Simulation summary

DFT-PBEsol predicts that Zn3CdSeTe3 (R3m, #160) has an elastic modulus C13 of 30.93 GPa, an elastic modulus C33 of 91.07 GPa, an elastic modulus C44 of 18.48 GPa, a VRH Poisson's ratio of 0.313, a longitudinal sound velocity vl (polycrystalline) of 3.730 km/s and a vt (polycrystal) of 1.945 km/s. DFT-PBEsol predicts that Mg4GeS5 (I4) has an elastic modulus C13 of 34.32 GPa, an elastic modulus C33 of 153.6 GPa, an elastic modulus C44 of 44.55 GPa, a VRH Poisson's ratio of 0.227, a longitudinal sound velocity vl (polycrystalline) of 6.824 km/s and a vt (polycrystal) of 4.054 km/s. DFT-PBEsol predicts that Au2AgIn (I-4m2) has an elastic modulus C13 of 111.2 GPa, an elastic modulus C33 of 150.0 GPa, an elastic modulus C44 of 33.86 GPa, a ħω_p (directional average) of 7.516 eV, an ωp (basal plane) of 7.852 eV and an intraband plasma frequency ωp (E ∥ c) of 6.794 eV. In experiments on AlTi (γ, P4/mmm), the Poisson's ratio is 0.238. DFT (r2SCAN) predicts that AlTi (P63/mmc, #194) has an elastic modulus C13 of 76.57 GPa, an elastic modulus C33 of 238.8 GPa, an elastic modulus C44 of 87.45 GPa, a VRH Poisson's ratio of 0.301, a longitudinal sound velocity vl (polycrystalline) of 6.985 km/s and a vt (polycrystal) of 3.729 km/s. DFT-PBEsol gives ZnLaMg2P3 (P63/mmc, #194) an elastic modulus C13 of 35.28 GPa, an elastic modulus C33 of 117.0 GPa, an elastic modulus C44 of 24.29 GPa, a VRH Poisson's ratio of 0.277, a longitudinal sound velocity vl (polycrystalline) of 5.588 km/s and a vt (polycrystal) of 3.105 km/s. hybrid DFT (HSE06) gives IrNaTe2 (P-3m1, #164) an elastic modulus C13 of 30.21 GPa, an elastic modulus C33 of 51.88 GPa, an elastic modulus C44 of 21.19 GPa, a VRH Poisson's ratio of 0.261, a longitudinal sound velocity vl (polycrystalline) of 3.429 km/s and a vt (polycrystal) of 1.949 km/s. DFT (LDA) gives GaKGeS4 (I-4, #82) an elastic modulus C13 of 17.50 GPa, an elastic modulus C33 of 35.63 GPa, an elastic modulus C44 of 12.89 GPa, a VRH Poisson's ratio of 0.263, a longitudinal sound velocity vl (polycrystalline) of 3.948 km/s and a vt (polycrystal) of 2.239 km/s. DFT-PBEsol gives MgBa2S2Cl2 (I4/mmm, #139) an elastic modulus C13 of 24.53 GPa, an elastic modulus C33 of 75.65 GPa, an elastic modulus C44 of 10.80 GPa, a VRH Poisson's ratio of 0.304, a longitudinal sound velocity vl (polycrystalline) of 4.201 km/s and a vt (polycrystal) of 2.231 km/s. DFT-PBEsol gives PbLaRbF6 (P3, #143) an elastic modulus C13 of 34.81 GPa, an elastic modulus C33 of 96.68 GPa, an elastic modulus C44 of 22.62 GPa, a VRH Poisson's ratio of 0.314, a longitudinal sound velocity vl (polycrystalline) of 3.722 km/s and a vt (polycrystal) of 1.940 km/s. DFT-PBEsol gives Li2Ti (P6/mmm, #191) an elastic modulus C13 of 16.47 GPa, an elastic modulus C33 of 94.83 GPa, an elastic modulus C44 of 13.73 GPa, a ħω_p (directional average) of 4.410 eV, an ωp (basal plane) of 3.455 eV and an intraband plasma frequency ωp (E ∥ c) of 5.872 eV. DFT-PBEsol gives GaAl2P2As (I-4m2) an elastic modulus C13 of 60.13 GPa, an elastic modulus C33 of 123.0 GPa, an elastic modulus C44 of 58.02 GPa, a VRH Poisson's ratio of 0.264, a Vickers hardness predicted by an empirical model of 6.856 GPa and a longitudinal sound velocity vl (polycrystalline) of 6.441 km/s. DFT-PBEsol predicts that LuMgNS (P4/mmm, #123) has an elastic modulus C13 of 41.83 GPa, an elastic modulus C33 of 207.5 GPa, an elastic modulus C44 of 69.18 GPa, a VRH Poisson's ratio of 0.201, a longitudinal sound velocity vl (polycrystalline) of 5.971 km/s and a vt (polycrystal) of 3.652 km/s. DFT-PBEsol gives PdNi5 (R32, #155) an elastic modulus C13 of 146.9 GPa, an elastic modulus C33 of 363.9 GPa, an elastic modulus C44 of 57.83 GPa, a largest on-site spin moment of 0.706 μ_B, a VRH Poisson's ratio of 0.344 and a longitudinal sound velocity vl (polycrystalline) of 5.707 km/s. hybrid DFT (HSE06) gives Sr2H3Br (P-3m1, #164) an elastic modulus C13 of 15.16 GPa, an elastic modulus C33 of 65.38 GPa, an elastic modulus C44 of 22.69 GPa, a VRH Poisson's ratio of 0.241, a longitudinal sound velocity vl (polycrystalline) of 4.100 km/s and a vt (polycrystal) of 2.395 km/s. rVV10 gives Y2H2ClI3 (P3m1, #156) an elastic modulus C13 of 9.83 GPa, an elastic modulus C33 of 35.99 GPa, an elastic modulus C44 of 7.51 GPa and a VRH Poisson's ratio of 0.263. DFT-PBEsol gives HfZnO3 (R3c, #161) an elastic modulus C13 of 121.5 GPa, an elastic modulus C33 of 247.9 GPa, an elastic modulus C44 of 76.49 GPa, a VRH Poisson's ratio of 0.314, a longitudinal sound velocity vl (polycrystalline) of 5.780 km/s and a vt (polycrystal) of 3.012 km/s. GAM predicts that Ca2SrSe3 (P-3m1, #164) has an elastic modulus C13 of 24.43 GPa, an elastic modulus C33 of 75.72 GPa, an elastic modulus C44 of 30.51 GPa, a VRH Poisson's ratio of 0.224, a longitudinal sound velocity vl (polycrystalline) of 4.532 km/s and a vt (polycrystal) of 2.704 km/s. DFT-PBEsol gives Y3CuPbS7 (P63) an elastic modulus C13 of 48.36 GPa, an elastic modulus C33 of 63.21 GPa, an elastic modulus C44 of 29.86 GPa, a VRH Poisson's ratio of 0.304, a longitudinal sound velocity vl (polycrystalline) of 4.416 km/s and a vt (polycrystal) of 2.342 km/s. DFT-PBEsol predicts that AlGaInN3 (P63mc, #186) has an elastic modulus C13 of 95.62 GPa, an elastic modulus C33 of 344.6 GPa, an elastic modulus C44 of 67.93 GPa, a VRH Poisson's ratio of 0.288, a Vickers hardness predicted by an empirical model of 12.55 GPa and a longitudinal sound velocity vl (polycrystalline) of 7.021 km/s. DFT-PBEsol gives AuKS2 (P4/mbm, #127) an elastic modulus C13 of 13.00 GPa, an elastic modulus C33 of 115.5 GPa, an elastic modulus C44 of 7.95 GPa, a VRH Poisson's ratio of 0.294, a longitudinal sound velocity vl (polycrystalline) of 2.953 km/s and a vt (polycrystal) of 1.596 km/s. DFT-PBEsol gives TaCu2Al (P4mm) an elastic modulus C13 of 149.1 GPa, an elastic modulus C33 of 180.3 GPa, an elastic modulus C44 of 123.2 GPa, a ħω_p (directional average) of 5.210 eV, an ωp (basal plane) of 5.357 eV and an intraband plasma frequency ωp (E ∥ c) of 4.903 eV. DFT-PBEsol predicts that CuSrP (P-6m2, #187) has an elastic modulus C13 of 33.69 GPa, an elastic modulus C33 of 117.0 GPa, an elastic modulus C44 of 39.81 GPa, a VRH Poisson's ratio of 0.229, a longitudinal sound velocity vl (polycrystalline) of 5.267 km/s and a vt (polycrystal) of 3.121 km/s. DFT-PBEsol predicts that PdIr (P-6m2, #187) has an elastic modulus C13 of 208.7 GPa, an elastic modulus C33 of 433.0 GPa, an elastic modulus C44 of 58.40 GPa, a ħω_p (directional average) of 6.546 eV, an ωp (basal plane) of 6.524 eV and an intraband plasma frequency ωp (E ∥ c) of 6.588 eV. HSEsol gives In2Nb (P4/mmm, #123) an elastic modulus C13 of 54.59 GPa, an elastic modulus C33 of 262.4 GPa, an elastic modulus C44 of 38.96 GPa, a VRH Poisson's ratio of 0.361, a longitudinal sound velocity vl (polycrystalline) of 4.285 km/s and a vt (polycrystal) of 1.998 km/s. DFT-PBEsol predicts that Zn2Cd2Se3Te (R3m, #160) has an elastic modulus C13 of 35.94 GPa, an elastic modulus C33 of 94.11 GPa, an elastic modulus C44 of 16.77 GPa, a VRH Poisson's ratio of 0.338, a longitudinal sound velocity vl (polycrystalline) of 3.769 km/s and a vt (polycrystal) of 1.866 km/s. DFT-PBEsol gives BiGa2Rh4Nb4Sb (I-4, #82) an elastic modulus C13 of 133.7 GPa, an elastic modulus C33 of 245.4 GPa, an elastic modulus C44 of 72.33 GPa, a VRH Poisson's ratio of 0.330, a longitudinal sound velocity vl (polycrystalline) of 5.266 km/s and a vt (polycrystal) of 2.653 km/s. DFT-PBEsol predicts that NbGaO4 (I41md, #109) has an elastic modulus C13 of 156.4 GPa, an elastic modulus C33 of 393.0 GPa, an elastic modulus C44 of 73.60 GPa, a VRH Poisson's ratio of 0.322, a longitudinal sound velocity vl (polycrystalline) of 7.523 km/s and a vt (polycrystal) of 3.858 km/s. DFT-PBEsol predicts that HIrS2 (P3m1, #156) has an elastic modulus C13 of 17.61 GPa, an elastic modulus C33 of 26.63 GPa, an elastic modulus C44 of 4.59 GPa and a VRH Poisson's ratio of 0.294. DFT (LDA) gives ZnCd3S3Se (R3m, #160) an elastic modulus C13 of 47.15 GPa, an elastic modulus C33 of 107.2 GPa, an elastic modulus C44 of 18.37 GPa, a VRH Poisson's ratio of 0.357, a longitudinal sound velocity vl (polycrystalline) of 4.319 km/s and a vt (polycrystal) of 2.037 km/s. DFT-PBEsol gives Cr2YSiP (I4mm, #107) (remark: not the ground state) an elastic modulus C13 of 109.6 GPa, an elastic modulus C33 of 261.4 GPa, an elastic modulus C44 of 95.02 GPa, a largest on-site spin moment of 0.864 μ_B, a VRH Poisson's ratio of 0.297 and a longitudinal sound velocity vl (polycrystalline) of 6.641 km/s. DFT-PBEsol predicts that ZrLiSi (P-6m2) has an elastic modulus C13 of 73.68 GPa, an elastic modulus C33 of 165.7 GPa, an elastic modulus C44 of 89.66 GPa, a ħω_p (directional average) of 3.008 eV, an ωp (basal plane) of 2.471 eV and an intraband plasma frequency ωp (E ∥ c) of 3.864 eV. DFT-PBEsol predicts that Ga3CuP2S2 (P-4m2, #115) has an elastic modulus C13 of 66.22 GPa, an elastic modulus C33 of 122.3 GPa, an elastic modulus C44 of 56.27 GPa, a VRH Poisson's ratio of 0.282, a longitudinal sound velocity vl (polycrystalline) of 5.789 km/s and a vt (polycrystal) of 3.190 km/s.